Q: What does DFT (PBEsol) give for a neutral Nb vacancy in Nb2CuZn3 (P63/mmc) (36-atom cell)?
A: The DOS within ~0.4 eV of EF is 0.729 states/eV per atom.

Q: What does r2SCAN+SOC give for germanium incorporated on the silicon sublattice (GeSi) (site 2 of 2) in rhombohedral C5Si2TiW2 (R3m) (sublattice concentration 1/8)?
A: The DOS within ~0.4 eV of EF is 0.360 states/eV per atom.

Task: estimate the GAM result for rhombohedral Sr-La-Rh compound SrLa3Rh8 (R3m).
Answer: DOS within ~0.4 eV of EF 0.849 states/eV per atom

Q: What does HSE12 give for hexagonal Mg-Fe compound MgFe2 (P6_3/mmc)?
A: The DOS within ~0.4 eV of EF is 0.438 states/eV per atom, the degree of spin polarisation around EF is -36.76 % and the highest spin moment of any atom is 3.091 μB.

Q: What does DFT (PBEsol) give for monoclinic Mn-Fe-Co-Ni compound MnFe2Co3Ni6 (P2/m)?
A: The DOS within ~0.4 eV of EF is 1.042 states/eV per atom, the degree of spin polarisation around EF is -11.39 % and the highest spin moment of any atom is 2.748 μB.

Task: estimate the HSE12s result for trigonal CGe4Sn3 (P3m1).
Answer: DOS within ~0.4 eV of EF 0.100 states/eV per atom

Task: estimate the DFT-LDA result for Pd substituting for Ru in Ca2RuIr3Si4 (P-4m2) (1 in 4).
Answer: DOS within ~0.4 eV of EF 0.461 states/eV per atom

Task: estimate the r2SCAN+rVV10 result for orthorhombic Ta-V-Mn compound TaVMn (Imma) (remark: doubtful: the cells may be in different spin or electronic states, so their differences needn't come from the stated change).
Answer: DOS within ~0.4 eV of EF 0.909 states/eV per atom

Q: What does WC give for SrAu3Ga2 (P6/mmm) (remark: doubtful)?
A: The DOS within ~0.4 eV of EF is 0.431 states/eV per atom.

Q: What does HSEsol give for Cu substituting for Ni (site 1 of 8) in MnFe3Co4Ni8 (Pmm2) (12.5% Cu)?
A: The DOS within ~0.4 eV of EF is 0.272 states/eV per atom, the degree of spin polarisation around EF is -31.43 %, the net spin magnetic moment per cell is 26.25 μB and the highest spin moment of any atom is 3.940 μB.

Task: estimate the r2SCAN+rVV10 result for a neutral As vacancy (site 4 of 4) in As8Te3 (C2/m) (33-atom cell) (remark: doubtful: the average over energy may be far from the value at the Fermi level itself, and can even change the other way).
Answer: DOS within ~0.4 eV of EF 0.268 states/eV per atom

Q: What does rVV10 give for S substituting for Se (site 2 of 6) in HfZr3Se6Te2 (P3m1) (1 in 24)?
A: The DOS within ~0.4 eV of EF is 0.220 states/eV per atom.